r²SCAN+rVV10 predicts that neutral V_Sc (next to 6 Ga and 1 Ge) in Sc4Ga3Ge [Pmm2] (32-atom cell, chemical potentials of the pure elements) has a formation energy E_f of 3.40 eV.

DFT-LDA gives a Zr5Mo(1 0 1) slab [P4/mmm] (9.5 Å thick film) a density of states within about 0.2 eV of the Fermi energy of 1.523 states/eV per atom.

DFT (PBEsol) predicts that Li2SiSe2S [Cmc21] has an a-axis length of 12.32 Å, a b of 7.025 Å, a lattice parameter c of 5.931 Å, a mass density of 3.001 g cm⁻³, a mean NN distance of 2.303 Å and an average distance from S to its 4 nearest neighbors of 2.351 Å.

DFT (PBEsol) predicts that Ta substituting for Nb in LaNb2Al4 [I4/mmm] (1 in 8) has a substitutional energy of 0.20 eV.

DFT (PBEsol) predicts that a HfCoAs(1 0 0) slab [Pnma] (9.6 Å thick film) has a work function φ of 4.57 eV.

DFT (PBEsol) predicts that the (100) surface of SrPd2ZnAl [I-4m2] (4.2 Å film) has a specific surface energy of 1.06 J/m².

HSE06 hybrid DFT predicts that a Hf2Mo3Si4(1 0 0) slab [P21/c] (12.5 Å thick film) has a density of states within about 0.2 eV of the Fermi energy of 0.405 states/eV per atom.

AM05 gives S_Te in Ge3Se2Te [P21/m] (1/8 substitution) (remark: doubtful: it includes the strain energy of another functional's geometry) a substitutional energy of -0.20 eV.

HSE06 hybrid DFT predicts that an Ag7Cu(1 0 0) slab [Cmmm] (15.5 Å thick film) has a computed energy gap of 0.00 eV.

HSE06 hybrid DFT gives P_Ag in chalcopyrite AgInTe2 (12.5% P-doped) a computed occupied-unoccupied gap of 0.477 eV.

DFT (PBEsol) predicts that the (311) surface of Li2O [Fm-3m] (13.8 Å film) has a computed E_g^dir of 2.967 eV.

DFT (PBEsol) predicts that a neutral C vacancy in ScCo2C [P6222] (36-atom cell, from the pure elements) has a formation energy E_f of 2.04 eV.